According to CHGNet 0.3.0 (machine-learned potential), AlGeMo (space group P3212) (+2.4% biaxial strain in the (0001) plane) has a cell volume per atom of 16 Å3/atom. At the PBEsol level, Fe2Mn (space group I4/mmm) (-4.5% uniaxial strain along [110]) (remark: doubtful) shows a calculated VBM–CBM gap of 0.0 eV.